Simulation summary

Within RPBE on r²SCAN+rVV10 geometries, a ferroelectric Pca2_1 Hf₀.₅Zr₀.₅O₂(001) film sandwiched between Mo(110) electrodes under short-circuit conditions (ordered-alloy slab of 8 cation planes, bcc Mo strained to fit the slab, abrupt single-domain approximation, all terminating cations at the upper interface exchanged for La with 1/2 O taken out there for each, upward polarization with respect to cubic fluorite) (remark: not checked against measurements) is found to have an Ez in the film (+z along the out-of-plane polarization) of -0.3 MV/cm.
An indium–oxygen divacancy in indium gallium zinc oxide (P2/m, #10) (Ga and Zn ordered in rows, charge -1, on the O site with 1 Zn at 1.98 Å and 3 In at 2.15 to 2.17 Å and the In site with 6 O at 2.15 to 2.21 Å, atom: In with 6 O at 2.06 to 2.32 Å, 3.2 Å from the defect) was studied in PBEsol ΔSCF on r²SCAN geometries (remark: such values missed their lab check, which had only other elements), where its ΔEB(In 3d) relative to the same site in the perfect lattice equals -0.76 eV and its In 3d core-level binding energy shift relative to the average over In sites in the perfect crystal equals -0.78 eV.
Within HSE06, a pair made of a carbon-on-silicon substitution and a nitrogen-on-oxygen substitution in alpha-quartz silicon(IV) oxide (P3₂21, #154) (charge 0, spin 1/2, about C1 symmetry, nucleus: O with 2 Si at 1.61 Å, 2.74 Å from the atom with the most spin) is found to have a principal component of A(¹⁷O) with the smallest absolute value of 1.68 MHz, an oxygen-17 hyperfine interaction tensor eigenvalue with the middle absolute value of 1.73 MHz, a largest-magnitude principal value of the ¹⁷O hyperfine tensor of -13.6 MHz and a core-polarisation term of the isotropic ¹⁷O HFCC of 3.97 MHz.
HfCl4 adsorbed on a full inhibitor layer of benzotriazole (bound by benzotriazole → C6H5N3*; 1.9 per nm²), less one molecule per cell, on bare Ru(0001) surface (cell footprint 1.57 nm²) was studied in transition-state theory on r²SCAN+rVV10 (remark: not checked against measurements; with estimated vibrations), where its Ea(molecular desorption, 250 °C) in the Arrhenius rate law equals 3.04 eV, its log10 of the attempt frequency for molecular desorption in s⁻¹ at 250 °C equals 17.6, its log10 of the molecular desorption rate constant in s⁻¹ at 150 °C equals -18.6, its log10 of the molecular desorption rate constant in s⁻¹ at 250 °C equals -11.7 and its log10 of the molecular desorption rate constant in s⁻¹ at 350 °C equals -7.0.
Within RPBE at r²SCAN's lattice, a pair made of a fluorine-on-oxygen substitution and interstitial hydrogen in sapphire (aluminum(III) oxide) (charge -2, C1 symmetry, local vibrational mode: the highest of 3, an asymmetric Al-H-Al stretch) (remark: rough, as the stretch pulls hard on its neighbours) is found to have a harmonic vibrational frequency (80-site supercell, single k-point) of 2404 1/cm.
Within harmonic transition-state theory on rev-vdW-DF2, Ni(CH₂CHCH₂)₂* + H* → Ni(CH₂CHCH₂)* + CH₃CHCH₂* on Si-terminated NiSi₂(111) (remark: this method missed its lab check on barriers; the saddle is only one stage's, and another may be higher; DFT didn't follow the whole path) is found to have a log10 of the site-normalized forward rate constant in s⁻¹ at unit coverages, 200 °C of 6.2, a log10 of the site-normalized forward rate constant in s⁻¹ at unit coverages, 300 °C of 7.5, a log10 of the site-normalized forward rate constant in s⁻¹ at unit coverages, 400 °C of 8.5 and a log10(k_rev/s⁻¹) at 300 °C, per site at unit coverages of 2.3.
An indium-on-zinc substitution in sphalerite zinc monoselenide was studied in r2SCAN, where its closest indium–selenium distance, charge state +1 equals 2.55 Å and its In off-site displacement, q = +1 equals 0.03 Å.
Within r²SCAN with HSE06 band edges, a gallium-on-zirconium substitution in hafnium zirconate (Cmmm, #65) (best-case growth conditions for incorporation, μ_Ga = -3.57 eV and μ_Zr = -9.04 eV with the elemental standard states as zero) (remark: the host itself is unstable; the chemical potentials are unsure; not checked against measurements) is found to have an energy of formation for net charge +2 with the electron chemical potential at the VBM of 1.72 eV, an energy of formation for net charge +1 with the electron chemical potential at the VBM of 2.02 eV, an energy of formation for net charge -1 with the electron chemical potential at the VBM of 2.92 eV and a defect formation energy with EF halfway between the VBM and CBM of 0.27 eV.
Within HSE06 on r²SCAN+rVV10 geometries, Gd(Hf) substitutional point defect at the 180° domain wall with (010) wall plane in FE orthorhombic Pca2_1 HfO₂ (Pbca-like wall, tetragonal mode reversed, polar layers in registry, charge state -1, defect at (0, 0, 0) in the nonpolar parent cell, one defect per 53 Å² of wall, wall motion with O passing through the cation plane) (remark: not checked against measurements; uncorrected for its images' field, which can attract the wall) is found to have an activation energy for the domain wall to step through the defect (easier direction) of 1.017 eV, a harder-direction activation barrier for a domain-wall step across the defect of 1.055 eV, an overall energy barrier for the domain wall to pass the defect, easier direction of 1.017 eV and an overall barrier to wall passage through the defect, higher-barrier direction of 1.060 eV.
The initial uptake of (cyclopentadienyl)tris(dimethylamido)hafnium after the inhibitor methanethiol (100 Pa; a full layer wherever it stays) on bare Cu(111) vs. a-SiO₂ (4.1 OH/nm²) (at 10 Pa precursor) was studied in transition-state theory on r²SCAN+rVV10 (no better than guessing on published processes) (remark: this method missed its lab check on sticking probabilities; first steps on ideal surfaces, not a film's selectivity; one patch of a glass that a learned potential made; the slab has a lower form; this approach missed its lab check on selectivity), where its base-10 logarithm of the uptake rate on Cu(111) relative to SiO₂ at 150 °C equals -22.9.
Ti on Au's site at the coherent twin boundary on (111) in Au (Fm-3m) was studied in r2SCAN (remark: not checked against measurements), where its ΔE_seg (site adjacent to the fault plane, nearest position, negative = segregation favored) equals 0.075 eV and its minimum segregation energy among sites near the fault, negative if attractive equals 0.011 eV.
Sc₂Ni₂Sn (P4/mbm, #127) (cell and coordinates from the r²SCAN meta-GGA) was studied in LAK + Boltzmann transport with a constant mean free path (remark: not checked against measurements), where its Δρ⊥/ρ0 (orbital, averaged over three axes, Bλ = 100 T·nm) equals 1.0 %, its Δρ⊥/ρ0 (orbital, averaged over three axes, Bλ = 1000 T·nm) equals 29 %, its three-axis-averaged longitudinal orbital magnetoresistance at Bλ = 100 T·nm equals 0.34 % and its three-axis-averaged longitudinal orbital magnetoresistance at Bλ = 1000 T·nm equals 6.0 %.